Calculated properties

- orthorhombic NiGeS in Pca2₁: r2SCAN distance to the next valence band 0.35 eV